Simulation summary

SnH(PH3) + H channel of gas-phase SnH2(PH3) dissociation
functional: B2GP-PLYP-D3(BJ)//ωB97X-D3(BJ)
remark: not checked against measurements
bond dissociation energy at 0 K: 2.58 eV

MoS2 [P6_3/mmc], cleavage along the (0001) plane, 2H polytype, cleavage across the 3.10 Å gap between adjacent S planes
functional: r2SCAN+rVV10
longitudinal elastic stiffness along the plane's normal: 48 GPa

(2×1) Si(100) with Cl on every dimer atom, one each, etch step (*Si)SiCl3 + *Si-Cl → *Si-*Si + SiCl4(g), where the two that stay were already bonded before the step (SiCl4 leaving, with a neighbour's Cl; once the site has reacted with 2 HCl), surface unit cell of 1.18 nm²
functional: RPBE//r2SCAN+rVV10
remark: r2SCAN+rVV10 missed its lab check on barriers; includes the strain of a crowded layer
activation barrier: 0.73 eV
reverse barrier (from the adsorbed products): 1.19 eV

gaseous BCl2(OiPr), name: dichloro(isopropoxy)borane
functional: ωB97M-V without VV10//ωB97X-D3(BJ)
remark: not checked against measurements
mean static electronic polarizability: 12.5 Å³

NHNH(ad) → NHN(ad) + H(ad) on β-Mo2N(001) (Mo/N-terminated)
functional: harmonic transition-state theory on rev-vdW-DF2
remark: this method missed its lab check on barriers
log10 of the forward rate constant in s⁻¹ (200 °C): 3.2
log10 of the forward rate constant in s⁻¹ (300 °C): 5.0
log10 of the forward rate constant in s⁻¹ (400 °C): 6.3
log10 of the backward rate constant in s⁻¹ (300 °C, per site at unit coverages): 2.5
log10 of the reaction probability per collision from the gas (300 °C): 0.0

InGaZnO4 [P2/m], Li on Zn's site next to a vacancy of O, Ga and Zn ordered in rows, charge 0, spin 1/2, on the O site with 3 In and 1 Zn at a mean 2.12 Å, about Cs symmetry, nucleus: Ga with 5 O at 1.86 to 2.14 Å, 3.61 Å from the atom with the most spin, mean of 2 alike
functional: HSE06
remark: this charge is never the stable one; the isotropic part lacks core polarization
principal ⁶⁹Ga hyperfine value (smallest in size): 58.6 MHz
principal ⁶⁹Ga hyperfine value (middle in size): 58.9 MHz
principal ⁶⁹Ga hyperfine value (largest in size): 63.5 MHz

amorphous In-Ga oxide (In:Ga = 3:1), In atom (neighbours O at 2.04, 2.04, 2.06 and 2.20 Å; nearest metal Ga at 3.20 Å; 2.06 Å from the defect) at an O vacancy (charge +1; the missing O was bonded to 3 In and 1 Ga; nearest metals Ga at 1.9 Å, In at 2.1 Å, In at 2.4 Å, In at 2.5 Å and In at 3.7 Å)
functional: LAK on r2SCAN geometries
remark: a learned potential made the glass; this form is never the stable one in HSE06
net s spin on the atom (in its PAW sphere): 0.012 electrons
net p spin on the atom (in its PAW sphere): 0.021 electrons
net d spin on the atom (in its PAW sphere): 0.012 electrons

o-Hf0.5Zr0.5O2(100) on a-SiO2, Hf atom (bonded to 6 O at 2.05 to 2.28 Å and 1 Si at 2.99 Å; 2.0 Å from the defect's centre; 1.4 Å into the orthorhombic Hf0.5Zr0.5O2 from the interface) at an O vacancy (charge 0; 0.3 Å into the orthorhombic Hf0.5Zr0.5O2 from the interface) in a stack
functional: r2SCAN ΔSCF on HSE06 geometries
remark: atoms' shifts narrowly missed their lab check; one small model of the interface; the alloy is an ordered stand-in; the frozen core made Hf's shifts 21% too large in test molecules
core-level Hf 4f binding-energy shift (relative to the mean line inside the orthorhombic Hf0.5Zr0.5O2 without the defect): -0.01 eV

reaction WF6* + B* → WF5* + BF* on the W(110) surface
functional: harmonic transition-state theory on rev-vdW-DF2
remark: this method missed its lab check on barriers; DFT didn't follow the whole path
log10 of the backward rate constant in s⁻¹ (300 °C, per site at unit coverages): -13.4

SiHCl3* on Ir(111)
functional: detailed balance with unit sticking on r2SCAN+rVV10//rev-vdW-DF2
remark: the same calculation in rev-vdW-DF2 missed its lab check on binding energies; some starts fell apart, so it may be short-lived
log10 of the desorption rate constant in s⁻¹ (200 °C): 9.7
log10 of the desorption rate constant in s⁻¹ (300 °C): 10.7
log10 of the desorption rate constant in s⁻¹ (400 °C): 11.4

the gas-phase dissociative electron attachment e⁻ + AcOMe → CH3OCO⁻ + CH3, parent molecule: methyl acetate
functional: CCSD(T)//ωB97X-D3(BJ)
remark: not checked against measurements
thermochemical threshold energy at 0 K: 2.66 eV

single Ru adatom on the Co_0.75Mo_0.25 top layer of Co(0001)
functional: r2SCAN+rVV10
remark: this method missed its lab check on metal adatoms; functionals disagree on its spin; the added element's arrangement is assumed
adsorption energy from the free atom (negative if bound): -5.179 eV

monoclinic ZrO2, germanium dopant on a zirconium site (Ge_Zr), charge -1, spin 1/2, about C1 symmetry, nucleus: O with 1 Ge at 1.84 Å and 2 Zr at 2.07 to 2.17 Å, 1.84 Å from the atom with the most spin
functional: HSE06
remark: this charge is never the stable one
net p spin on the atom (in its PAW sphere): 0.063 electrons

gaseous AsCl2(NCO), name: dichloro(isocyanato)arsine
functional: ωB97M-V//ωB97X-D3(BJ)
As 4p share of the extra electron's orbital in the relaxed anion: 72 %
Cl 3p share of the extra electron's orbital in the relaxed anion: 16 %
root-mean-square radius of the extra electron's orbital in the relaxed anion: 1.9 Å

gas-phase dissociation ZnMe(dmae)⁺ (rearranged) → ZnMe⁺ + dmae, dmae: 2-dimethylaminoethoxo
functional: ωB97M-V//ωB97X-D3(BJ)
remark: not checked against measurements
dissociation energy at 0 K: 3.78 eV

rutile-structured SnO2, stress-free, space group P42/mnm, the ideal rutile cell's axes a ≤ b
functional: LDA
remark: the same calculation in PBEsol on the r2SCAN+rVV10 structure missed its lab check
optical permittivity along a: 4.39
optical permittivity along b: 4.39
optical permittivity along c: 4.74

CH3C(CH2)N(ads) on Al3Ta(110) with Al termination
functional: optB88-vdW//rev-vdW-DF2
remark: the same calculation in rev-vdW-DF2 missed its lab check
formation energy (against CH4(g), NH3(g) and H2(g)): 2.04 eV

isolated neutral Li–Re atom pair, interaction energy as a fraction of the bare internuclear repulsion, lowest state identified
functional: scalar-relativistic r2SCAN
remark: not checked against measurements
screening function (0.4 Å apart): 0.0869
screening function (0.45 Å apart): 0.0701
screening function (0.5 Å apart): 0.0568
screening function (0.6 Å apart): 0.0383

wurtzite BeO with Mg on 50% of the cation sites, stress-free, one quasi-random Be24Mg24O48 cell
functional: HSE06
remark: not checked against measurements
longitudinal sound speed along c at open circuit: 9.05 km/s

Al [Fm-3m], defect pair of interstitial hydrogen and off-center fluorine substituting for aluminum, supercell with 108 lattice sites
functional: r2SCAN
remark: not checked against measurements; may include binding to the vacancy beside F; the interaction reaches far, so further shells and periodic images may matter; only an order of magnitude, with no vibrational entropy
log10 of the equilibrium pairing constant (the pairs' concentration over the product of the lone atoms', all per host atom, in dilute solution at 100 °C): 6.6
log10 of the equilibrium pairing constant (the pairs' concentration over the product of the lone atoms', all per host atom, in dilute solution at 400 °C): 3.8

the gas-phase dissociative ionization e⁻ + VOBr3 → VOBr2⁺ + Br + 2 e⁻
functional: CCSD(T)//ωB97X-D3(BJ)
remark: not checked against measurements; some of this molecule's thresholds have a large triples correction
thermochemical threshold energy at 0 K: 12.22 eV

gaseous Zr(MeCp)Me, name: methyl(methylcyclopentadienyl)zirconium
functional: ωB97M-V//ωB97X-D3(BJ)
remark: a ground state's spin is unsure
change in the anion's energy on relaxing from the neutral's geometry: -0.04 eV

monoclinic HfO2, nickel dopant on a hafnium site (Ni_Hf), spin-polarized, total moment 2 μB at charge state +2 and 1 μB at charge state +1
functional: HSE06
remark: the same atoms are lower as another defect
mass-weighted displacement ΔQ between the charge states (+2/+1): 2.99 amu^½ Å
largest displacement of an atom between the charge states (+2/+1): 0.14 Å

zircon-type ZrSiO4, lithium interstitial (Li_i)
functional: HSE06
remark: a lower state may be missing; a further charge may be stable; this method missed its lab check
highest stable charge: 1 e
lowest stable charge: 0.00 e